DFT results

At the r2SCAN+rVV10 level, Ni(ClO₄)₂ in R3̄ shows an electron DOS mass mde of 24 m_0, a Nc at 300 K of 2.9e+21 cm^-3, an energy of the next same-spin conduction band above the lowest conduction band of 0.00 eV, an opposite-spin CB edge relative to the overall CB minimum of 2.62 eV, a hole effective mass of 38 m_0 and a DOS effective mass m*_DOS (holes) of 27 m_0.
At the r²SCAN level, Zr2Cu2GeSiAs2 in P-4m2 shows an average interband ε₂ between 800 and 2500 nm of 27.
According to r²SCAN, BaSrCuGeSi₂ in Fmmm has an elastic stiffness constant C44 of 32.2 GPa, an elastic stiffness constant C55 of 56.7 GPa and an elastic stiffness constant C66 of 40.4 GPa.
According to r²SCAN, the V-Pt-Zn compound VPt₂Zn in P4/mmm has a bare conduction-electron plasma energy Ep of 4.17 eV, a lowest volume plasmon energy Ep of 23.38 eV, an αs (opaque sample) of 39 %, a visible light transmission (VLT) through a 10 nm film of 17 % and an average interband ε₂ between 800 and 2500 nm of 42.